First-principles data

## (101) facet of SiO2 in the α-cristobalite phase capped with 4.9 OCH3 per nm², Cl atom (in Cl3Si; bonded to Si; one of 3 alike) of reacted SiCl4 (split into Cl3Si (on O) and CH3Cl (with CH3 from the slab, with no bond to the surface)), at a coverage of 0.61/nm²
HSE06 ΔSCF on r2SCAN+rVV10 geometries results
remark: its lab check passed, but had no case like this; other products may be lower
core-level Cl 2p3/2 binding energy (from the vacuum level of the adsorbate-free surface, calibrated to one measured line): 205.31 eV

## hydroxylated w-ZnO(0001) with a bridging OH coverage of 5.6 nm⁻², Cl atom (bonded to Hf, and to Zn of the surface; one of 3 alike) of intact adsorbed HfCl4, at a coverage of 0.92/nm²
HSE06 ΔSCF on r2SCAN+rVV10 geometries results
remark: its lab check passed, but had no case like this; the slab has an unscreened polarization field; the slab's own field lowers the top's lines by roughly 0.2 eV against the substrate's; a bond of the surface opens
core-level Cl 2p3/2 binding energy (from the vacuum level of the adsorbate-free surface, calibrated to one measured line): 202.43 eV

## bare (0001) β-Si3N4, Cl atom (bonded to Si; Cl-Si 2.20 Å) of intact adsorbed Si2Cl6, at a coverage of 0.67/nm²
r2SCAN ΔSCF on r2SCAN+rVV10 geometries results
remark: its lab check passed, but had no case like this; the surface is metastable, as it has a lower form; partly dissociated, with a bond stretched by over 18%; at best metastable, as a reacted form is lower
core-level Cl 2p3/2 binding energy (from the vacuum level of the adsorbate-free surface, calibrated to one measured line): 203.65 eV

## Si(111), with one Cl on each top Si atom, surface Cl atom (bonded to Al of the adsorbate; 3.0 Å above the adsorbate-free surface's top heavy atom) beside reacted AlMe2(OiPr) (split into C4H10AlClO (with Cl from the slab, with no bond to the surface) and CH3 (on Si)), coverage 0.87 per nm²
r2SCAN ΔSCF on r2SCAN+rVV10 geometries results
remark: its lab check passed, but had no case like this; other products may be lower
core-level Cl 2p3/2 binding energy (from the vacuum level of the adsorbate-free surface, calibrated to one measured line): 204.45 eV

## hydroxylated monoclinic ZrO2(-111) surface (4.5 bridging OH/nm²), Cl atom (in Cl4Ta; bonded to Ta; accepting an H bond from O) of the adsorbed product of the step O-H* + TaCl5 → O-TaCl4* + HCl, at a coverage of 0.75/nm²
PBEsol ΔSCF on r2SCAN+rVV10 geometries results
remark: its lab check passed, but had no case like this; the product may have lower forms
core-level Cl 2p3/2 binding energy (from the vacuum level of the adsorbate-free surface, calibrated to one measured line): 203.57 eV

## OH-terminated m-HfO2(-111) (terminal OH: 2.3 nm⁻², bridging OH: 2.3 nm⁻²), Cl atom (bonded to In) of intact adsorbed InCl3, at a coverage of 0.76/nm²
r2SCAN ΔSCF on r2SCAN+rVV10 geometries results
remark: its lab check passed, but had no case like this
core-level Cl 2p3/2 binding energy (from the vacuum level of the adsorbate-free surface, calibrated to one measured line): 203.42 eV

## AlN(10-10), with one F on each top Al and one H on each top N, Cl atom (in BCl2; bonded to B; one of 2 alike) of reacted BCl3 (split into BCl2F (with F from the slab, with no bond to the surface) and Cl (on Al)), at a coverage of 1.08/nm²
HSE06 ΔSCF on r2SCAN+rVV10 geometries results
remark: its lab check passed, but had no case like this; other products may be lower
core-level Cl 2p3/2 binding energy (from the vacuum level of the adsorbate-free surface, calibrated to one measured line): 206.45 eV

## bare In0.5Ga0.5As(110), Cl atom (bonded to Mo) of intact adsorbed MoO2Cl2, coverage 0.69 per nm²
HSE06 ΔSCF on r2SCAN+rVV10 geometries results
remark: its lab check passed, but had no case like this; the alloy is an ordered stand-in; less sure, as electrons probably drifted into a level that the hole pulls down
core-level Cl 2p3/2 binding energy (from the vacuum level of the adsorbate-free surface, calibrated to one measured line): 203.54 eV

## clean NiSi(010) (Pnma setting, b the shortest axis), Cl atom (bonded to P, and to Ni of the surface; one of 2 alike) of intact adsorbed PCl3, at a coverage of 0.89/nm²
r2SCAN ΔSCF on r2SCAN+rVV10 geometries results
remark: its lab check passed, but had no case like this; the thin slab distorts; the surface is metastable, as it has a lower form; at best metastable, as a reacted form is lower
core-level Cl 2p3/2 binding energy (from the Fermi level, calibrated to one measured line): 198.35 eV

## clean Rh(111), Cl atom (bonded to Si) of intact adsorbed SiMeCl3, at a coverage of 1.01/nm²
RPBE ΔSCF on r2SCAN+rVV10 geometries results
remark: its lab check passed, but had no case like this; at best metastable, as a reacted form is lower; the hole is probably overscreened in this small cell; a charge-transfer final state, so the main line may lie higher
core-level Cl 2p3/2 binding energy (from the Fermi level, calibrated to one measured line): 200.48 eV

## bare (101) surface of anatase TiO2, Cl atom (bonded to Ta; 4.2 Å above the adsorbate-free surface's top heavy atom) of intact adsorbed TaCl5, at a coverage of 0.86/nm²
PBEsol ΔSCF on r2SCAN+rVV10 geometries results
remark: its lab check passed, but had no case like this
core-level Cl 2p3/2 binding energy (from the vacuum level of the adsorbate-free surface, calibrated to one measured line): 203.83 eV

## clean Cu(111), Cl atom (bonded to Al, and to Cu of the surface; Cl-Al 2.17 Å, Cl-surface Cu 2.56 Å; one of 2 alike) of intact adsorbed Al2Cl6, at a coverage of 1.14/nm²
r2SCAN ΔSCF on r2SCAN+rVV10 geometries results
remark: its lab check passed, but had no case like this; partly dissociated, with a bond stretched by over 18%; at best metastable, as a reacted form is lower
core-level Cl 2p3/2 binding energy (from the Fermi level, calibrated to one measured line): 199.24 eV

## bare (10-10) face of GaN, Cl atom (in Cl3Si; bonded to Si, and to Ga of the surface) of reacted SiCl4 (split into Cl3Si (on Ga and N) and Cl (on Ga)), at a coverage of 1.01/nm²
r2SCAN ΔSCF on r2SCAN+rVV10 geometries results
remark: its lab check passed, but had no case like this; other products may be lower
core-level Cl 2p3/2 binding energy (from the vacuum level of the adsorbate-free surface, calibrated to one measured line): 205.43 eV

## clean amorphous Al2O3, Cl atom (bonded to Al of the surface) of reacted BCl3 (split into BCl2 (on Al and O) and Cl (on Al)), at a coverage of 0.90/nm²
HSE06 ΔSCF on r2SCAN+rVV10 geometries results
remark: its lab check passed, but had no case like this; one small patch, and a learned potential made the glass; other products may be lower
core-level Cl 2p3/2 binding energy (from the vacuum level of the adsorbate-free surface, calibrated to one measured line): 204.28 eV

## bare Ir(111), Cl atom (bonded to 3 Ir of the surface) of the adsorbed product of the step MoCl4* → MoCl3* + Cl* (earlier: MoCl5 dissociates at its bond to Cl), coverage 0.98 per nm²
RPBE ΔSCF on r2SCAN+rVV10 geometries results
remark: its lab check passed, but had no case like this; the product may have lower forms
core-level Cl 2p3/2 binding energy (from the Fermi level, calibrated to one measured line): 198.73 eV

## clean Pt(111), Cl atom (in Cl3Si; bonded to Si; one of 3 alike) of the adsorbed product of the step SiCl4 → SiCl3* + Cl*, at a coverage of 0.94/nm²
PBEsol ΔSCF on r2SCAN+rVV10 geometries results
remark: its lab check passed, but had no case like this; the program warned about the relaxation's electronic state; the product may have lower forms
core-level Cl 2p3/2 binding energy (from the Fermi level, calibrated to one measured line): 198.67 eV